cubic rocksalt (B1) ZnO with 25% strontium substitution on the cation sublattice, stress-free, one quasi-random Zn36Sr12O48 cell
functional: LDA
remark: the same calculation in r2SCAN+rVV10 missed its lab check
relative energy with respect to the wurtzite phase: 149.3 meV per formula unit

cubic scandium trialuminide (Pm-3m), Mo<sub>Sc</sub>
functional: optB86b-vdW on r²SCAN geometries
remark: not checked against measurements
heat of solution of molybdenum (references: bulk Mo and bulk Sc): 1.75 eV

single F-for-O substitution in an amorphous InGaZnO<sub>4</sub> model obtained by cooling at 3 K ps⁻¹, at an O site originally bonded to Ga at 1.89 Å, Ga at 1.89 Å, Ga at 1.92 Å, Fermi level at the conduction band minimum, against ½F2 and ½O2
functional: HISS
remark: a learned potential made the glass; not checked against measurements; one site in one model; includes a lasting rearrangement of the glass
energy required to form the defect in charge state +1: -0.63 eV
energy required to form the defect in charge state -1: 0.08 eV

NO/NiAl(110), Al/Ni-terminated surface, 0.94 nm² cell
functional: rev-vdW-DF2
remark: the surface itself rearranges; lies above a mixture of thinner and denser layers in rev-vdW-DF2
eΦ at an adsorbate coverage of 10.7 per nm²: 6.36 eV
Bader net charge per adsorbed species (mean) at 10.7/nm²: -1.04 e

the gas-phase ion-pair formation e⁻ + MoCl3(OtBu) → MoCl3⁻ + OtBu⁺ (rearranged) + e⁻
functional: ωB97M-V//ωB97X-D3(BJ)
remark: not checked against measurements
0 K thermochemical threshold energy: 6.72 eV

wurtzite AlN alloyed with Zn and Ti at 8.33% and 8.33% of the cation sites, respectively, (0001) film at +1% biaxial strain, one quasi-random Al40Zn4Ti4N48 cell
functional: GGA-PBEsol
remark: the same calculation in HSE06 missed its lab check
theoretical band-gap energy (counting any defect levels): 1.73 eV

gaseous SbEt2, name: diethylantimony
functional: PBE0-D3(BJ)//ωB97X-D3(BJ)
remark: not checked against measurements
VIE: 7.41 eV
adiabatic IP: 7.22 eV
electron affinity (vertical): 0.82 eV
electron affinity (adiabatic): 0.92 eV
vertical detachment energy of the anion: 0.91 eV

Si-O scission by HO<sub>2</sub>⁻(aq) (no O-O scission in the anion, SiO<sub>2</sub> modeled as the cluster SiF<sub>3</sub>-OSiH<sub>3</sub>), 3 further explicit waters, etchant at 1 mol/L, an alternative to the lowest path found, associative path
functional: r²SCAN-D4/SMD//B3LYP-D4
remark: this method missed its lab check; rough, as a constrained structure stands in for a saddle
maximum Gibbs energy rise from the reactants or any minimum to a later transition state at 25 °C: 50.1 kJ/mol

amorphous InGaO_x (In/Ga = 3/1), O atom (bonded to 3 In at 2.04 Å), defect-free, quenched sample 1
functional: r²SCAN with semicore states
remark: such values missed their lab check; a learned potential made the glass
¹⁷O quadrupolar coupling constant C_Q: 4.74 MHz

interstitial H in amorphous In-Ga-Zn-O with an In:Ga:Zn atomic ratio of 1:4:1, Fermi level at the conduction band minimum, against ½H2
functional: HISS
remark: a learned potential made the glass; the activation energy is too high, to judge by measurements
sample-to-sample σ of the lowest-site formation energy plus long-range migration barrier, q = +1: 0.18 eV

isolated neutral Al–Pb atom pair, lowest electronic state found, head-on collision, by centre-of-mass energy
functional: scalar-relativistic r²SCAN
remark: not checked against measurements
turning-point distance for a collision energy of 300 eV: 0.826 angstrom
turning-point distance for a collision energy of 1000 eV: 0.579 angstrom
turning-point distance for a collision energy of 3000 eV: 0.402 angstrom

In<sub>2</sub>O<sub>3</sub> in the Ia-3 structure with 3.12% substitution of In by Ti (9.5×10²⁰ cm⁻³), periodic array of neutral dopants, site beside 6 O, at the undoped r2SCAN lattice, site symmetry 2, no spin-orbit coupling
functional: HSE06 on r²SCAN geometries
remark: not checked against measurements; another form is close in energy, and other methods may prefer it
Fermi level position above the CBM (pristine host, same electron density, compensating jellium): 1.230 eV

bond scission of adsorbed CH<sub>3</sub>NHC that gives CH<sub>2</sub>NHC* and H* on ruthenium (10-11)
functional: rev-vdW-DF2
transition-state C–H bond length for the bond being broken: 1.57 angstrom
magnitude of the imaginary frequency at the transition state in the rigid-slab approximation: 909 cm⁻¹
total net Bader charge of the adsorbed species in the TS geometry: -0.53 e
ΔZPE‡ (forward): -0.19 eV

diamond-cubic Ge (Fd-3m), Sr on Ge's site, in the growth that favours it most, with chemical potentials relative to the elements of -1.68 eV for Sr and 0 eV for Ge
functional: r²SCAN with HSE06 band edges
remark: an unsure finite-size correction; not converged with the cell's size; not checked against measurements
formation energy (charge 0, Fermi level at VBM): 3.86 eV
formation energy (charge -1, Fermi level at VBM): 4.09 eV
formation energy (charge -2, Fermi level at VBM): 4.50 eV
formation energy with the Fermi level at midgap: 3.71 eV

amorphous GaZnO_x (Ga/Zn = 1/1), H atom (neighbours Ga at 1.63 Å (which has 4 O), Zn at 1.86 Å (4 O); nearest O at 2.52 and 2.54 Å) at an O vacancy holding one H (charge 0; as H on metal; the missing O was bonded to 2 Ga and 1 Zn; nearest metals Zn at 1.8 Å, Ga at 1.9 Å, Zn at 2.5 Å, Ga at 2.8 Å and Ga at 3.3 Å)
functional: LAK on r²SCAN geometries
remark: a learned potential made the glass; this form is never the stable one in HSE06
atomic s spin population ρ<sub>s</sub> in the PAW sphere: 0.002 electrons

single GeSe sheet adopting the SnS crystal structure, at +2% strain along the zigzag axis with the other axis held, relaxed from a polar start
functional: r²SCAN+rVV10
remark: not checked against measurements
armchair component of the 2D stress (tension taken as positive): 0.40 N/m
2D stress in the zigzag direction (tensile positive): 0.89 N/m

Mo (Im-3m), Ru on Mo's site at the 1/2⟨111⟩ edge dislocation, Burgers vector 1/2⟨111⟩, line along ⟨112⟩, glide plane (110), one defect per 7.7 Å of line
functional: GGA-PBEsol
remark: the same calculation in r2SCAN missed its lab check in other metals
dislocation binding energy E<sub>b</sub> (E<sub>b</sub> > 0 means attraction): 0.90 eV

aqueous [Co(NH2OH)(H2O)5]²⁺, octahedral, quartet, ligand bound by 1 O on N, protonated at amine N; ligand, in any protonation state: hydroxylamine
functional: B3LYP-D4/C-PCM with no outer waters
highest harmonic vibrational frequency: 3829 cm⁻¹

bare TiN(100) following oxygen adsorption, 16.8 × 10¹⁴ cm⁻² O added, reaction 1/2 O2(g) → O(surface), 0.71 nm² cell
functional: RPBE//r²SCAN+rVV10
remark: not checked against measurements; a rebuilt layer, which a real surface needn't reach; the slab may be too thin
integral reaction energy at this coverage, averaged from zero coverage: -2.88 eV
mean differential reaction energy over the coverage step from 11.2 per nm² to this coverage: -3.01 eV

pristine Cu(111), Zn atom (in CH3Zn; bonded to C, and to 3 Cu of the surface) of reacted ZnMe2 (split into CH3Zn (on Cu) and CH3 (on Cu)), coverage 1.14 per nm²
functional: RPBE ΔSCF on r²SCAN+rVV10 geometries
remark: its lab check passed, but had no case like this; its calibration, in a metal, may not carry over; other products may be lower
binding energy of the Zn 2p3/2 photoemission line (zero at the Fermi level, calibrated using one measured line): 1021.29 eV

orthorhombic SrPtIn<sub>2</sub> (Cmcm), r2SCAN structure, axes a < c < b
functional: LAK
areal ballistic conductance for transport normal to the (001) plane: 0.473 ×10¹⁵ S/m²
areal ballistic conductance for transport normal to the (100) plane: 0.409 ×10¹⁵ S/m²
areal ballistic conductance for transport normal to the (010) plane: 0.293 ×10¹⁵ S/m²
areal ballistic conductance for transport normal to the (110) plane: 0.393 ×10¹⁵ S/m²
areal ballistic conductance for transport normal to the (101) plane: 0.414 ×10¹⁵ S/m²
areal ballistic conductance for transport normal to the (011) plane: 0.441 ×10¹⁵ S/m²

vapor-phase Fe(CO)<sub>3</sub>(OH<sub>2</sub>) splitting into neutral Fe(CO)<sub>3</sub> and H<sub>2</sub>O fragments
functional: r²SCAN-D4//ωB97X-D3(BJ)
remark: not checked against measurements
BDE at 0 K: 0.86 eV

AlF<sub>2</sub>* → AlF* + F* on Al/Ir-terminated IrAl(110)
functional: rev-vdW-DF2
remark: this method missed its lab check
E<sub>a</sub> from the adsorbed reactant: 0.99 eV

amorphous In-Ga-Zn-O (In:Ga:Zn = 1:3:6), Ga atom (neighbours O at 1.85, 1.88, 1.92, 1.98 and 2.04 Å; nearest metal Zn at 2.78 Å; 4.06 Å from the defect) at an O vacancy (charge +1; the missing O was bonded to 2 Ga and 1 Zn; nearest metals Ga at 1.7 Å, Ga at 1.8 Å, Zn at 2.6 Å, Zn at 3.2 Å and Ga at 3.3 Å)
functional: HSE06 on r²SCAN geometries
remark: not checked against measurements; a learned potential made the glass; this method's Ga and In couplings were 30 to 70% too small in two measured radicals; the isotropic part lacks core polarization; this form is never the stable one in HSE06
⁶⁹Ga isotropic hyperfine coupling constant: -16.2 MHz
⁶⁹Ga hyperfine tensor eigenvalue closest to zero: -15.8 MHz
⁶⁹Ga hyperfine principal value (intermediate in magnitude): -16.3 MHz
⁶⁹Ga hyperfine coupling A<sub>zz</sub> (largest-magnitude principal value): -16.7 MHz

polar Pca2₁ ZrO<sub>2</sub> containing Ca on 3.12% of cation sites together with compensating O-site vacancies on 1.56% of O sites, (001) film at -2% biaxial strain, one quasi-random Zr31CaO63 cell, lowest unconstrained path found for polarization reversal in 32 formula units
functional: r²SCAN+rVV10
volume per cation site at the transition state: 33.11 Å3
theoretical band-gap energy (at the transition state): 4.36 eV

alpha-cristobalite SiO<sub>2</sub> (101) surface carrying 4.9 × 10¹⁴ single silanols/cm², band of the torsion of CH3 bonded to C (one mode per cell) at the reacting site after the step O-H* + Mo(NtBu)2(NMe2)2 → O-Mo(NtBu)2(NMe2)* + HNMe2, 1.6 nm² cell
functional: r²SCAN+rVV10
remark: such values missed their lab check in r2SCAN+rVV10; the product may have lower forms
harmonic vibrational frequency: 302 cm⁻¹
harmonic frequency of the deuterated isotopologue (D replacing H): 223 cm⁻¹

Y-doped tetragonal ZrO<sub>2</sub> (P42/nmc, 12.5% cation substitution, 3.12% of O sites vacant for charge compensation) with dopants sequentially filling adjacent cation planes perpendicular to the b axis of the polar phase, stress-free, Zr28Y4O62 cell
functional: r²SCAN
remark: the same calculation in r2SCAN+rVV10 missed its lab check; the tetragonal cell is distorted, and is tetragonal only on average
one third of the trace of the static dielectric tensor at fixed strain: 34.8
smallest principal static relative permittivity, strain-clamped: 27.8
intermediate principal component of the static permittivity tensor (clamped): 38.2
ε<sub>max</sub>^S (static, largest principal value): 38.4

Si<sub>52</sub>N<sub>56</sub>H<sub>16</sub> model of Si-rich a-SiN:H with 13% hydrogen content, reaction Si-N + NH3 → Si-NH2 + H-N of one molecule with one Si-N bond, lowest found in a search over such bonds
functional: r²SCAN+rVV10
remark: this method missed its lab check on reaction energies; the glass is a bond-switching model
reaction energy relative to the gas-phase molecule and the pristine glass (negative = exothermic): -0.84 eV

gas-phase reaction MoOF3 + H2 → Mo(O)HF2 + HF
functional: ωB97M(2)//PBE0-D3(BJ)
remark: not checked against measurements
ΔrH(298 K): 68.5 kJ/mol

alpha-tantalum
functional: GGA-PBEsol
remark: not checked against measurements
S<sub>F</sub>, summed over both spins: 74.2 Å⁻²
Fermi velocity averaged over the Fermi surface: 6.97 ×10⁵ m/s
N(E<sub>F</sub>): 1.27 states/(eV atom)

gas-phase reaction GaMe2(NHEt) → GaMe2(NH2) + C2H4
functional: PBE0-D3(BJ)
remark: not checked against measurements
ΔrH(298 K): 79.6 kJ/mol
entropy of reaction, ΔS<sub>rxn</sub> (T = 298 K, P = 1 bar): 155 J/(mol K)

vapor-phase (SiCl<sub>3</sub>)<sub>2</sub>O splitting into neutral SiCl<sub>3</sub>O and SiCl<sub>3</sub> fragments, parent molecule: hexachlorodisiloxane
functional: ωB97M-V//ωB97X-D3(BJ)
remark: not checked against measurements
BDE at 0 K: 5.94 eV